| Compound | Space group | Case | Functional | Remark | Result |
|---|---|---|---|---|---|
| Li4NCl | R-3m | (0001)-plane biaxial strain: +0.5% | LDA | - | E_strain 0.178 meV atom⁻¹; direction-averaged in-plane stress σ_ip (positive for tension) 0.632 GPa |
| CsTlIn2I4 | P2/m | ε_[010] = -0.5%, uniaxial | r2SCAN | - | E_strain 0.029 meV atom⁻¹; σ_uniaxial (tensile > 0) -0.039 GPa |
| Pb3SnS4 | Amm2 | (001)-plane biaxial strain: +0.8% | rVV10 | - | E_strain 1.285 meV atom⁻¹; direction-averaged in-plane stress σ_ip (positive for tension) 0.954 GPa |
| Mg3Zn2Te5 | I-4m2 | +2.25% uniaxial strain along [001], other dimensions held | PBEsol | - | E_strain 2.728 meV atom⁻¹; σ_uniaxial (tensile > 0) 1.240 GPa |
| TiPtSSe3 | Pm | (100)-plane biaxial strain: -0.75% | r2SCAN+D3(BJ) | - | E_strain 1.169 meV atom⁻¹; direction-averaged in-plane stress σ_ip (positive for tension) -1.208 GPa |
| Ca2Ti2SnSiO10 | C2 | (010)-plane biaxial strain: +2.25% | rigid-ion Morse (force field) | - | E_strain 6.271 meV atom⁻¹; direction-averaged in-plane stress σ_ip (positive for tension) 3.302 GPa |
| Ca2CdIBr5 | Cm | -1.2% uniaxial strain along [010] | rVV10 | - | E_strain 0.523 meV atom⁻¹; σ_uniaxial (tensile > 0) -0.431 GPa |
| Ta3Nb5Pt2 | Amm2 | strained +3.6% in shear between [010] and [100] | PET-MAD-S 1.6 (machine-learned potential) | - | E_strain 5.463 meV atom⁻¹; stress in shear 2.829 GPa |
| CdPbF6 | R-3 | (0001) biaxial strain, ε_∥ = +3%, ε_⊥ = 0 | PBEsol | - | E_strain 1.684 meV atom⁻¹; direction-averaged in-plane stress σ_ip (positive for tension) 0.509 GPa |
| In2Al3As3P2 | R3m | (0001)-plane biaxial strain: +1% | r2SCAN+D4 | - | E_strain 2.372 meV atom⁻¹; direction-averaged in-plane stress σ_ip (positive for tension) 1.577 GPa |
| wurtzite carborundum | - | ε_[1-100] = +0.8%, uniaxial | PET-OMat-S (machine-learned potential) | - | E_strain 0.993 meV atom⁻¹; σ_uniaxial (tensile > 0) 3.740 GPa |
| MgCdSSe | P3m1 | (0001) biaxial strain, ε_∥ = -1.5%, ε_⊥ = 0 | PBEsol | - | E_strain 4.911 meV atom⁻¹; direction-averaged in-plane stress σ_ip (positive for tension) -1.955 GPa |
| Ti2NbV2Fe | C2/m | -4.5% biaxial strain in the (100) plane | PET-OMat-S (machine-learned potential) | - | E_strain 46.58 meV atom⁻¹; direction-averaged in-plane stress σ_ip (positive for tension) -11.55 GPa |
| ZnAl4As4S | R3m | (0001)-plane biaxial strain: +2.4% | PET-OMat-S (machine-learned potential) | - | E_strain 11.65 meV atom⁻¹; direction-averaged in-plane stress σ_ip (positive for tension) 3.268 GPa |
| CdInGaSe2Te2 | C2 | +2.4% uniaxial strain along [001] | AM05 | - | E_strain 1.427 meV atom⁻¹; σ_uniaxial (tensile > 0) 0.673 GPa |
| GaAlN2 | R-3m | ε_[11-20] = +1.6%, uniaxial | r2SCAN | - | E_strain 3.331 meV atom⁻¹; σ_uniaxial (tensile > 0) 7.352 GPa |
| CuAgB2S4 | I-4 | +2.4% biaxial strain in the (100) plane | PBEsol+U | - | E_strain 7.338 meV atom⁻¹; direction-averaged in-plane stress σ_ip (positive for tension) 3.337 GPa |
| In3Ga4P6As | R3m | (0001)-plane biaxial strain: +1.5% | GFN1-xTB (tight binding) | - | E_strain 4.309 meV atom⁻¹; direction-averaged in-plane stress σ_ip (positive for tension) 1.904 GPa |
| potassium hexafluoroarsenate(V) | R-3 | ε_[0001] = +3%, uniaxial | LDA | - | E_strain 2.266 meV atom⁻¹; σ_uniaxial (tensile > 0) 1.803 GPa |
| ditantalum pentoxide | C2/m | (100)-plane biaxial strain: +2% | SevenNet-0 (machine-learned potential) | doubtful: it relaxed to a cell whose proportions differ from the given one's by over 8% | E_strain 5.463 meV atom⁻¹; direction-averaged in-plane stress σ_ip (positive for tension) 2.379 GPa |
| Sr4Ti3O10 | I4/mmm | +1% biaxial strain in the (001) plane | PBEsol | - | E_strain 2.485 meV atom⁻¹; direction-averaged in-plane stress σ_ip (positive for tension) 3.133 GPa |
| Ga5AlN2P4 | P3m1 | +0.8% biaxial strain in the (11-20) plane | PET-OMat-S+D3(BJ) (machine-learned potential) | - | E_strain 1.388 meV atom⁻¹; direction-averaged in-plane stress σ_ip (positive for tension) 1.597 GPa |
| MgCdO2 | R3m | +2.4% biaxial strain in the (0001) plane | PET-OMat-S (machine-learned potential) | - | E_strain 8.341 meV atom⁻¹; direction-averaged in-plane stress σ_ip (positive for tension) 3.713 GPa |
| lithium zinc orthophosphate | I-4 | uniaxial strain ∥ [100]: +1%, transverse dimensions constant | PBEsol | - | E_strain 0.343 meV atom⁻¹; σ_uniaxial (tensile > 0) 0.929 GPa |